Calculated properties

Within PBEsol+U, a neutral Cd interstitial in Cd3ZnS3Se (Amm2) (32-atom cell) (remark: doubtful) is found to have a calculated largest eigenvalue gap in the neighborhood of the Fermi level of 0.251 eV.

Within r²SCAN, a neutral Ti-on-Ir antisite in cubic ZrTiMoIr (F-43m) (32-atom host supercell) is found to have a density of states within about 0.4 eV of the Fermi energy of 0.642 states/eV per atom.

monoclinic Ba8CuGa2 (C2/m) was studied in PBEsol, where its ΔHf equals -0.13 eV atom⁻¹.

orthorhombic TaMo7W (Imm2) was studied in r²SCAN, where its density of states within about 0.4 eV of the Fermi energy equals 0.484 states/eV per atom and its enthalpy of mixing ΔH_mix from the I4/mmm end members TaW8 and TaMo8 equals -3.671 meV atom⁻¹.